tetragonal ordered Hf$_{0.5}$Zr$_{0.5}$N [I4$_{1}$/amd]
functional: DFT-PBEsol
bulk resistivity at room temperature: 12.0 μΩ·cm